r²SCAN predicts that O vacancy close to the GaN(0001)/HfO2 interface (0.8 Å into the amorphous HfO2 from interface 1, the Ga face, (0001), of GaN against HfO2, total charge +1, reaction: H in the O vacancy → the vacancy + H on a nearby anion) (remark: one path at one site in one model; the products have a lower arrangement; not checked against measurements) has a reverse barrier of 0.59 eV and a reaction energy (final less initial state) of 1.38 eV.